Q: What does DFT (r2SCAN) give for U2Co3Si [P63/mmc]?
A: The mass density is 13.39 g/cm^3, the energy above the convex hull of competing phases is -61 meV per atom, the E_coh per atom is 5.35 eV atom⁻¹ and the Fermi-level density of states is 0.83 per eV per atom.

Q: What does DFT (PBE) give for Co (cobalt metal) [No. 194]?
A: The mass density is 8.99 g/cm^3, the energy above the convex hull of competing phases is 6 meV per atom, the E_coh per atom is 5.01 eV atom⁻¹ and the Fermi-level density of states is 1.01 per eV per atom.
As measured, Co (hcp, P63/mmc) has a cohesive energy of 4.39 eV per atom. As measured, Co (α, hexagonal, P63/mmc) has a density of 8.9 g/cm³.

Task: estimate the DFT (r2SCAN) result for pyrochlore Y2Hf2O7 [Fd-3m].
Answer: mass density 7.51 g/cm^3, energy above the convex hull of competing phases 34 meV per atom and E_coh per atom 7.55 eV atom⁻¹

Task: estimate the DFT (PBE) result for Na2EuHg2 [P-3m1].
Answer: mass density 6.20 g/cm^3, energy above the convex hull of competing phases 84 meV per atom, E_coh per atom 1.16 eV atom⁻¹ and Fermi-level density of states 0.65 per eV per atom

Task: estimate the DFT (r2SCAN) result for wolframite-type ferrous molybdate [No. 13].
Answer: mass density 5.58 g/cm^3, energy above the convex hull of competing phases 20 meV per atom, E_coh per atom 5.52 eV atom⁻¹ and Fermi-level density of states 0.33 per eV per atom
When FeMoO4 (β (MnMoO4 type, monoclinic), C2/m) is measured, the density is 4.368 g/cm³ (X-ray density).

Task: estimate the DFT (r2SCAN) result for LiSrF3 [No. 221].
Answer: mass density 4.53 g/cm^3, energy above the convex hull of competing phases 43 meV per atom and E_coh per atom 4.97 eV atom⁻¹

Q: What does DFT (r2SCAN) give for Zr5Pt3C [No. 193]?
A: The mass density is 10.93 g/cm^3, the energy above the convex hull of competing phases is 55 meV per atom, the E_coh per atom is 6.91 eV atom⁻¹ and the Fermi-level density of states is 0.85 per eV per atom.

Task: estimate the r²SCAN+rVV10 result for Tl2BaSnS4 [No. 18].
Answer: mass density 5.84 g/cm^3, energy above the convex hull of competing phases 25 meV per atom and E_coh per atom 3.84 eV atom⁻¹

Task: estimate the r²SCAN+U result for TlCa2MnO5 [Ima2].
Answer: mass density 6.10 g/cm^3

Task: estimate the DFT (r2SCAN) result for Ta2VNi3 [No. 194].
Answer: mass density 12.39 g/cm^3, energy above the convex hull of competing phases 9 meV per atom, E_coh per atom 6.03 eV atom⁻¹ and Fermi-level density of states 0.73 per eV per atom

Task: estimate the DFT (r2SCAN) result for LiCoMnO4 [No. 74].
Answer: mass density 4.76 g/cm^3, energy above the convex hull of competing phases -46 meV per atom and E_coh per atom 4.91 eV atom⁻¹

Task: estimate the DFT (r2SCAN) result for MoN2 (molybdenum dinitride) [No. 194].
Answer: mass density 7.27 g/cm^3 and E_coh per atom 5.48 eV atom⁻¹